DFT results

With HSEsol, we obtain for Va_Zn-Va_O in IGZO (P2/m) (cation-ordered cell, minimum-energy defect configuration for every charge state) (remark: not checked against measurements) a (+2/+1) defect level above the top of the valence band of 0.92 eV, a pressure coefficient of ε(+2/+1) − E_V of -10 meV/GPa and a shift per unit pressure of the (+2/+1) trap depth measured from the conduction band edge, E_C − E_T of 33 meV/GPa. With DD-r2SCAN, we obtain for N_O-C_O in HZO (Pc) (ordered alloy, lowest-energy configuration for each charge state) (remark: not checked against measurements) a (+1/0) defect level above the top of the valence band of 3.91 eV, a pressure coefficient of ε(+1/0) − E_V of -14 meV/GPa and a shift per unit pressure of the (+1/0) trap depth measured from the conduction band edge, E_C − E_T of 27 meV/GPa. Calculations on the point defect Va_Zr in zirconium silicate (I4₁/amd) (most stable geometry for each charge state) with DFT (r2SCAN) (remark: a doubtful state; not checked against measurements) yield a (-2/-4) defect level above the top of the valence band of 1.16 eV, a pressure coefficient of ε(-2/-4) − E_V of 20 meV/GPa and a shift per unit pressure of the (-2/-4) trap depth measured from the conduction band edge, E_C − E_T of 8 meV/GPa. Calculations on interstitial Co in α-AlF3 (R-3c) with hybrid DFT (HSE06) (remark: a lower state may be missing; less sure for a partly filled d or f shell; the carriers may be the host's own; a charge may not be stable; the host's gap may be too narrow; the guest may have taken a host atom's site; this method missed its lab check) yield a (+3/+2) defect level above the top of the valence band of 0.43 eV and a (+3/+2) defect level below the bottom of the conduction band of 10.10 eV. Calculations on the point defect Sn_S in zinc-blende cadmium sulfide with r2SCAN with HSE06 band edges yield a (+1/0) defect level above the top of the valence band of 1.38 eV, a (+1/0) defect level below the bottom of the conduction band of 0.73 eV, a (0/-1) defect level above the top of the valence band of 1.94 eV and a (0/-1) defect level below the bottom of the conduction band of 0.17 eV. Calculations on the point defect As_Hf in zircon-type hafnium silicate with G0W0 from r2SCAN + r2SCAN relaxation energies (remark: may be too deep; the host's gap may be too narrow; not converged with the cell's size; not checked against measurements) yield a (-1/-2) defect level above the top of the valence band of 6.79 eV and a (-2/-3) defect level above the top of the valence band of 6.82 eV. Calculations on Va_C-Ge_C in carbon (Fd3̄m) (net magnetization 2 μB (q = 0), 1 μB (q = -1)) with HISS (remark: this method missed its lab check) yield a (0/-1) defect level above the top of the valence band of 2.23 eV and a (0/-1) defect level below the bottom of the conduction band of 3.79 eV. Calculations on the point defect Al_Y in cubic yttrium oxide (Ia3̄) (most stable geometry for each charge state) with DFT (r2SCAN) (remark: not checked against measurements) yield a (+1/0) defect level above the top of the valence band of 0.24 eV, a pressure coefficient of ε(+1/0) − E_V of -9 meV/GPa and a shift per unit pressure of the (+1/0) trap depth measured from the conduction band edge, E_C − E_T of 36 meV/GPa. With DD-RSH-CAM, we obtain for the point defect Clᵢ in γ-indium monoselenide (R3m) (remark: a lower state may be missing; this method missed its lab check) a (+1/-1) defect level above the top of the valence band of 1.20 eV and a (+1/-1) defect level below the bottom of the conduction band of 0.25 eV. With HSEsol, we obtain for Hᵢ-N_O in alpha-alumina (most stable geometry for each charge state) (remark: not checked against measurements) a (+1/0) defect level above the top of the valence band of 0.94 eV, a pressure coefficient of ε(+1/0) − E_V of -7 meV/GPa and a shift per unit pressure of the (+1/0) trap depth measured from the conduction band edge, E_C − E_T of 57 meV/GPa. Calculations on the point defect Mo_Ge in rutile germanium dioxide (most stable geometry for each charge state) with DFT (r2SCAN) (remark: not checked against measurements) yield a (+2/+1) defect level above the top of the valence band of 0.06 eV, a pressure coefficient of ε(+2/+1) − E_V of -9 meV/GPa and a shift per unit pressure of the (+2/+1) trap depth measured from the conduction band edge, E_C − E_T of 60 meV/GPa. With DD-RSH-CAM, we obtain for the point defect Bᵢ in α-gallium oxide (R3̄c) (remark: a lower state may be missing; the host's gap may be too wide; this method missed its lab check) a (+3/+1) defect level above the top of the valence band of 5.35 eV and a (+3/+1) defect level below the bottom of the conduction band of 0.55 eV. Calculations on the point defect As_La in A-type lanthanum oxide with r2SCAN with HSE06 band edges (remark: r2SCAN misplaces the host's 4f levels; the host's gap may be too narrow) yield a (+2/0) defect level above the top of the valence band of 2.26 eV and a (+2/0) defect level below the bottom of the conduction band of 3.02 eV. Calculations on the point defect O_As in zinc-blende gallium arsenide (F4̄3m) with r2SCAN with HSE06 band edges (remark: spin-orbit coupling matters here, and is left out; a charge may not be stable; this method missed its lab check) yield a (+1/0) defect level above the top of the valence band of 0.87 eV, a (+1/0) defect level below the bottom of the conduction band of 0.49 eV, a (0/-1) defect level above the top of the valence band of 0.93 eV and a (0/-1) defect level below the bottom of the conduction band of 0.43 eV. Measurements on GaAs (F-43m) find a defect level below the conduction band of 0.17 eV (for O, donor), a defect level below the conduction band of 1.2 eV (for O, deep donor, one of two further levels) and a defect level below the conduction band of 825 meV (for O, deep acceptor, O on As site (EL-0)). With DD-r2SCAN, we obtain for the point defect N_O in m-hafnium oxide (O sublattice position coordinated by 3 Hf atoms, mean separation 2.08 Å, total spin magnetization 1 μB (charge state 0), 0 μB (charge state -1), metastable state of the -1 defect) (remark: one charge is never the lowest (negative U)) a (0/-1) defect level above the top of the valence band of 2.70 eV and a (0/-1) defect level below the bottom of the conduction band of 3.88 eV. Calculations on the point defect Rh_In in c-indium oxide (8a site, CN = 6 (O), d_avg = 2.18 Å) with r2SCAN with HSE06 band edges (remark: less sure for a partly filled d or f shell; the carriers may be the host's own; a charge may not be stable; the host's gap may be too narrow) yield a (+3/+2) defect level above the top of the valence band of 0.32 eV and a (+3/+2) defect level below the bottom of the conduction band of 2.29 eV. Calculations on interstitial O in amorphous Ga-Zn-O with an Ga/Zn atomic ratio of 1/2 (at a site where it rests at charge 0 as a peroxide ion, with O bonded to Zn at 1.97 Å, Ga at 2.21 Å, Zn at 2.24 Å, and O bonded to Zn at 1.93 Å, Zn at 2.00 Å) with DFT (r2SCAN) (remark: a learned potential made the glass; not checked against measurements, and a related check on crystals missed; one site in one model; includes a lasting rearrangement of the glass) yield a (0/-2) defect level above the top of the valence band of 0.64 eV. With G0W0 from r2SCAN + r2SCAN relaxation energies, we obtain for the point defect Cr_Nb in B-niobium pentoxide (remark: less sure for a partly filled d or f shell; the host's gap is unsure; not converged with the cell's size; not checked against measurements) a (+1/0) defect level above the top of the valence band of 1.64 eV. With DD-RSH-CAM, we obtain for interstitial Cl in BN (F-43m) (remark: a lower state may be missing; this method missed its lab check) a (+1/0) defect level above the top of the valence band of 3.94 eV and a (+1/0) defect level below the bottom of the conduction band of 2.60 eV. Calculations on a single interstitial Ru atom in a-ZrO₂ (cell average, taking the minimum-energy configuration from each cell) with r2SCAN+rVV10 on r2SCAN geometries (remark: not checked against measurements; a learned potential made the glass) yield a (+4/+3) defect level above the top of the valence band of 1.34 eV, a (+3/+2) defect level above the top of the valence band of 1.85 eV, a (+2/+1) defect level above the top of the valence band of 2.62 eV, a (+1/0) defect level above the top of the valence band of 2.84 eV and a (0/-1) defect level above the top of the valence band of 3.52 eV. Calculations on the point defect Ta_Al in aluminum antimonide (F4̄3m) with G0W0 from r2SCAN + r2SCAN+rVV10 relaxation energies (remark: spin-orbit coupling matters here, and is left out; less sure for a partly filled d or f shell; a charge may not be stable; not converged with the cell's size; not checked against measurements) yield a (+2/+1) defect level above the top of the valence band of 0.23 eV. With DFT (r2SCAN), we obtain for Hᵢ-P_Si in beta-silicon nitride (net spin moment: 0 μB for charge +2, 1 μB for charge +1, metastable defect configuration for charge +2) (remark: it has rearranged away from the named sites; one charge is never the lowest (negative U); the pair isn't bound at some charges; this method missed its lab check) a (+2/+1) defect level above the top of the valence band of 2.43 eV and a (+2/+1) defect level below the bottom of the conduction band of 2.56 eV. Calculations on Va_Si-Ge_Si in diamond cubic silicon (Fd3̄m) (net magnetization 1 μB (q = +1), 0 μB (q = 0)) with HISS (remark: the spin is unsure; this method missed its lab check) yield a (+1/0) defect level above the top of the valence band of 0.54 eV and a (+1/0) defect level below the bottom of the conduction band of 0.87 eV. Calculations on the point defect Sb_Al in CuAu-ordered AlAs₂Ga (P4̄m2) (alloy with ordered site occupancies) with hybrid DFT (HSE06) yield a (+2/+1) defect level above the top of the valence band of 0.93 eV, a (+2/+1) defect level below the bottom of the conduction band of 0.91 eV, a (+1/0) defect level above the top of the valence band of 1.33 eV and a (+1/0) defect level below the bottom of the conduction band of 0.52 eV. With r2SCAN with HSE06 band edges, we obtain for interstitial Ti in 4H-SiC (P63mc) (remark: a lower state may be missing; less sure for a partly filled d or f shell; an unsure finite-size correction; the host's gap may be too narrow) a (+4/+3) defect level above the top of the valence band of 0.45 eV, a (+4/+3) defect level below the bottom of the conduction band of 2.69 eV, a (+3/+2) defect level above the top of the valence band of 0.85 eV and a (+3/+2) defect level below the bottom of the conduction band of 2.29 eV. With DFT (r2SCAN), we obtain for the point defect Cr_Zr in monoclinic zirconia (P2₁/c) (most stable geometry for each charge state) (remark: not checked against measurements) a (0/-1) defect level above the top of the valence band of 1.21 eV, a pressure coefficient of ε(0/-1) − E_V of 10 meV/GPa and a shift per unit pressure of the (0/-1) trap depth measured from the conduction band edge, E_C − E_T of -10 meV/GPa. Calculations on a vacancy of Sn in unsupported monolayer SnSe in the puckered phase with hybrid DFT (HSE06) (remark: such values missed their lab check) yield a (0/-2) defect level above the top of the valence band of 0.65 eV, a (0/-2) defect level below the bottom of the conduction band of 0.95 eV and a (0/-2) charge transition level relative to the vacuum level of -4.12 eV. Calculations on an extra Ca atom in organosilicate glass (SiCOH) with one methyl group to each Si (mean over cells' lowest sites) with PBEsol on r2SCAN geometries (remark: not checked against measurements; the glass is a bond-switching model) yield a (+2/0) defect level above the top of the valence band of 3.07 eV. With r2SCAN with HSE06 band edges, we obtain for the point defect Alᵢ in cubic scandium oxide (Ia3̄) (remark: a lower state may be missing; the host's gap may be too narrow; the carriers probably lie mostly on the host's atoms) a (+1/0) defect level above the top of the valence band of 4.55 eV and a (+1/0) defect level below the bottom of the conduction band of 1.14 eV. Calculations on Ge on Sn's site in free-standing monolayer 1T-SnS2 with rev-vdW-DF2 (remark: such values missed their lab check) yield a (+2/0) defect level above the top of the valence band of -0.18 eV, a (+2/0) defect level below the bottom of the conduction band of 1.67 eV and a (+2/0) charge transition level relative to the vacuum level of -7.13 eV. Calculations on Ni adatom defect on a suspended 1T-HfS₂ monolayer with hybrid DFT (HSE06) (remark: depends on the cell's size; such values missed their lab check) yield a (0/-1) defect level above the top of the valence band of 2.28 eV, a (0/-1) defect level below the bottom of the conduction band of -0.10 eV and a (0/-1) charge transition level relative to the vacuum level of -4.78 eV. Calculations on the point defect Zn_Ga in Al₇GaN₈ (Cm) (alloy with ordered site occupancies) with DD-RSH-CAM (remark: a lower state may be missing; this method missed its lab check) yield a (+1/0) defect level above the top of the valence band of 0.63 eV, a (+1/0) defect level below the bottom of the conduction band of 5.36 eV, a (0/-1) defect level above the top of the valence band of 1.45 eV and a (0/-1) defect level below the bottom of the conduction band of 4.54 eV.